Simulation summary

TaTe$_{2}$ (tantalum(IV) telluride), 2D slab, +4.5% biaxial strain in its plane by DFT-r2SCAN => D(E) averaged from about 0.2 eV below to about 0.2 eV above E$_{F}$ 0.925 states/eV per atom, strain-induced change in total energy 48.86 meV per atom, average in-plane stress σ$_{2D}$ (+ tensile, − compressive) 4.025 N/m
FeSb$_{2}$S$_{4}$ (space group Pnma) by B3LYP (remark: doubtful) => theoretical direct gap E$_{g}$,dir 2.058 eV
Hg$_{2}$SeTe (space group R3m), on the lattice of Cd2SeTe by DFT-PBEsol (remark: without LO-TO splitting) => maximum zone-center phonon frequency (no LO-TO splitting) 166 cm-1
AlBiO$_{4}$ (space group P3$_{2}$21), on the lattice of AlSbO4 by DFT-PBEsol => mean nearest-neighbor separation 1.807 Å, mean distance d$_{avg}$ of the 4 nearest atoms from the Bi site 2.002 Å